{"formula": "Li60Ta11AsO60", "sg": "C2/m", "xc": "DFT (r2SCAN)", "magnetization M [μB per atom]": 0.00}
{"formula": "Bi2GaSe4", "sg": "R-3m", "xc": "r2SCAN+rVV10", "heat of formation [eV atom⁻¹]": -0.38}
{"formula": "Ga7Al8Sb17", "sg": "P1", "case": "nonmagnetic calculation", "xc": "HSEsol", "heat of formation [eV atom⁻¹]": -0.18}
{"formula": "Ni24Ge8C", "sg": "Pm-3m", "case": "nonmagnetic calculation", "xc": "DFT (r2SCAN)", "heat of formation [eV atom⁻¹]": -0.20}
{"formula": "Ba3SrTi4O12", "sg": "I4mm", "xc": "hybrid DFT (HSE06)", "calculated E_gap [eV]": 3.32}
{"formula": "Cu2Ge3O8", "sg": "C2/m", "xc": "r2SCAN+U", "K0 [GPa]": 166}
{"formula": "SrAg2SiS4", "sg": "I222", "xc": "DFT (r2SCAN)", "density [g/cc]": 4.34, "formation energy ΔEcp relative to the most competing phases [meV/atom]": -16, "atomization energy per atom [eV atom⁻¹]": 4.01, "measured": "SrAg2SiS4 (tetragonal, I-42m): density 4.379 g/cm³ (X-ray density)"}
{"formula": "FeAl6", "sg": "Cmcm", "xc": "DFT (r2SCAN)", "density [g/cc]": 3.52, "formation energy ΔEcp relative to the most competing phases [meV/atom]": 6, "atomization energy per atom [eV atom⁻¹]": 3.87, "DOS at EF [per eV per atom]": 0.33, "measured": "density 3.407 g/cm³ (X-ray)"}
{"formula": "KSbO2", "sg": "C2/c", "xc": "hybrid DFT (HSE06)", "calculated smallest direct gap [eV]": 2.81}
{"formula": "HfZr3CN3", "sg": "Pm-3m", "xc": "DFT (r2SCAN)", "magnetization M [μB per atom]": 0.00}
{"formula": "SbTeSe4(001)", "sg": "P2/m", "xc": "optB88-vdW", "surface energy per unit area [J/m2]": 0.21}
{"formula": "tetragonal MnV2O4", "sg": "I4_1/a", "xc": "r2SCAN+U", "magnetization M [μB per atom]": 0.14, "measured": "MnV2O4 (spinel, Fd-3m): saturation moment per atom 0.3 μB (4.2 K)"}